Computed values

## WFeCoSi in F-43m
HSE06 hybrid DFT results
C44: 132.6 GPa
max. atomic spin moment m_s: 1.822 μB
Hill-averaged Poisson ratio: 0.324
longitudinal acoustic velocity (polycrystalline average): 5.791 km/s
v_t (polycrystal): 2.953 km/s
Debye temperature derived from elastic moduli: 428.9 K

## InLiPdZr in F-43m
DFT (PBEsol) results
C44: 91.20 GPa
Hill-averaged Poisson ratio: 0.268
longitudinal acoustic velocity (polycrystalline average): 5.072 km/s
v_t (polycrystal): 2.857 km/s
Debye temperature derived from elastic moduli: 369.1 K

## BaI6RbSrTl in R3
PET-OMAD-S+D3(BJ) (machine-learned potential) results
remark: doubtful: it relaxed to a cell whose proportions differ from the given one's by over 8%
C44: 5.54 GPa
frequency of the highest optical mode at Γ in the computed cell: 131.7 cm-1
ΔH_mix relative to RbBa2TlI6 (R3) and RbSr2TlI6 (R3): 2.100 meV/atom
Hill-averaged Poisson ratio: 0.414
longitudinal acoustic velocity (polycrystalline average): 1.942 km/s
v_t (polycrystal): 0.743 km/s

## KO2Rb5Te in P4/mmm
SevenNet-l3i5 (machine-learned potential) results
C44: 4.68 GPa
Hill-averaged Poisson ratio: 0.313
longitudinal acoustic velocity (polycrystalline average): 2.764 km/s
v_t (polycrystal): 1.442 km/s
Debye temperature derived from elastic moduli: 141.1 K

## In4AlP3As2 in R3m
PET-MAD-S 1.6 (machine-learned potential) results
C44: 26.60 GPa
Hill-averaged Poisson ratio: 0.296
Vickers hardness (empirical model): 4.569 GPa
longitudinal acoustic velocity (polycrystalline average): 4.702 km/s
v_t (polycrystal): 2.533 km/s
Debye temperature derived from elastic moduli: 285.4 K

## HfOSTi in R3m
MACE-MPA-0 (machine-learned potential) results
C44: 71.83 GPa
Hill-averaged Poisson ratio: 0.308
longitudinal acoustic velocity (polycrystalline average): 5.476 km/s
v_t (polycrystal): 2.884 km/s
Debye temperature derived from elastic moduli: 404.8 K

## PdPt2Y in P4/mmm
PET-OMat-S (machine-learned potential) results
C44: 79.11 GPa
Hill-averaged Poisson ratio: 0.317
longitudinal acoustic velocity (polycrystalline average): 4.125 km/s
v_t (polycrystal): 2.135 km/s
Debye temperature derived from elastic moduli: 274.2 K

## Hg2MgS5Zn2 in I-4m2
PET-MAD-S 1.6 (machine-learned potential) results
C44: 27.84 GPa
Hill-averaged Poisson ratio: 0.352
longitudinal acoustic velocity (polycrystalline average): 4.157 km/s
v_t (polycrystal): 1.985 km/s
Debye temperature derived from elastic moduli: 234.8 K

## S4SnTi in I-4
PET-MAD-S 1.6+D3(BJ) (machine-learned potential) results
C44: 20.36 GPa
Hill-averaged Poisson ratio: 0.239
longitudinal acoustic velocity (polycrystalline average): 3.429 km/s
v_t (polycrystal): 2.007 km/s
Debye temperature derived from elastic moduli: 224.6 K

## LaPd2Sb2Zr in P-3m1
MACE-MPA-0 (machine-learned potential) results
C44: 41.86 GPa
Hill-averaged Poisson ratio: 0.325
longitudinal acoustic velocity (polycrystalline average): 4.185 km/s
v_t (polycrystal): 2.132 km/s
Debye temperature derived from elastic moduli: 251.0 K

## LiGaS2 in I-42d
PET-MAD-S 1.6+D3(BJ) (machine-learned potential) results
C44: 36.40 GPa
frequency of the highest optical mode at Γ in the computed cell: 396.2 cm-1
Hill-averaged Poisson ratio: 0.289
longitudinal acoustic velocity (polycrystalline average): 5.200 km/s
v_t (polycrystal): 2.834 km/s
Debye temperature derived from elastic moduli: 349.1 K

## AgCdCuS4Sn in I-4
DFT (PBEsol) results
C44: 28.29 GPa
Hill-averaged Poisson ratio: 0.365
longitudinal acoustic velocity (polycrystalline average): 4.380 km/s
v_t (polycrystal): 2.017 km/s
Debye temperature derived from elastic moduli: 240.8 K

## Cd2GeSiSr2 in P4mm
MACE-MPA-0 (machine-learned potential) results
C44: 23.12 GPa
Hill-averaged Poisson ratio: 0.275
longitudinal acoustic velocity (polycrystalline average): 3.779 km/s
v_t (polycrystal): 2.106 km/s
Debye temperature derived from elastic moduli: 234.1 K

## Mo3Ta2 in I4/mmm
SevenNet-0 (machine-learned potential) results
C44: 41.64 GPa
Hill-averaged Poisson ratio: 0.416
longitudinal acoustic velocity (polycrystalline average): 4.747 km/s
v_t (polycrystal): 1.804 km/s
Debye temperature derived from elastic moduli: 238.0 K

## P2PbZn in I-42d
PET-MAD-S 1.6 (machine-learned potential) results
C44: 43.58 GPa
Hill-averaged Poisson ratio: 0.285
longitudinal acoustic velocity (polycrystalline average): 4.301 km/s
v_t (polycrystal): 2.359 km/s
Debye temperature derived from elastic moduli: 271.7 K

## Cd6MgSe3Te4 in R3m
SevenNet-l3i5+D3(BJ) (machine-learned potential) results
C44: 10.00 GPa
Hill-averaged Poisson ratio: 0.373
longitudinal acoustic velocity (polycrystalline average): 3.235 km/s
v_t (polycrystal): 1.457 km/s
Debye temperature derived from elastic moduli: 154.5 K

## Hg2MgTe4Zn in R3m
DFT (PBEsol) results
C44: 12.65 GPa
Hill-averaged Poisson ratio: 0.344
longitudinal acoustic velocity (polycrystalline average): 3.092 km/s
v_t (polycrystal): 1.509 km/s
Debye temperature derived from elastic moduli: 158.1 K

## CoEuFeP2 in I-4m2
MACE-MPA-0 (machine-learned potential) results
C44: 86.07 GPa
Hill-averaged Poisson ratio: 0.194
longitudinal acoustic velocity (polycrystalline average): 5.056 km/s
v_t (polycrystal): 3.116 km/s
Debye temperature derived from elastic moduli: 417.1 K

## MgNb2Rh3 in P4/mmm
PET-OMat-S (machine-learned potential) results
C44: 78.70 GPa
Hill-averaged Poisson ratio: 0.335

## BeOsSn in I4mm
PET-OMat-S (machine-learned potential) results
C44: 93.72 GPa
Hill-averaged Poisson ratio: 0.234
longitudinal acoustic velocity (polycrystalline average): 4.720 km/s
v_t (polycrystal): 2.783 km/s
Debye temperature derived from elastic moduli: 374.4 K

## CaCdNi2 in R-3m
MACE-MPA-0 (machine-learned potential) results
C44: 14.34 GPa
Hill-averaged Poisson ratio: 0.330
longitudinal acoustic velocity (polycrystalline average): 3.731 km/s
v_t (polycrystal): 1.878 km/s
Debye temperature derived from elastic moduli: 230.3 K

## Hg7S2Se2Te3 in R3m
Stillinger-Weber (force field) results
C44: 15.69 GPa
Hill-averaged Poisson ratio: 0.351
longitudinal acoustic velocity (polycrystalline average): 2.963 km/s
v_t (polycrystal): 1.420 km/s
Debye temperature derived from elastic moduli: 154.1 K

## Ga5InSb6 in P3m1
MACE-MPA-0+D3(BJ) (machine-learned potential) results
C44: 21.00 GPa
Hill-averaged Poisson ratio: 0.299
Vickers hardness (empirical model): 3.693 GPa
longitudinal acoustic velocity (polycrystalline average): 3.911 km/s
v_t (polycrystal): 2.094 km/s
Debye temperature derived from elastic moduli: 225.0 K

## Co2NiRuSi8 in P4/mmm
GFN1-xTB (tight binding) results
remark: doubtful: it relaxed to a cell whose proportions differ from the given one's by over 8%
C44: 47.58 GPa
Hill-averaged Poisson ratio: 0.397
longitudinal acoustic velocity (polycrystalline average): 6.021 km/s
v_t (polycrystal): 2.488 km/s
Debye temperature derived from elastic moduli: 341.9 K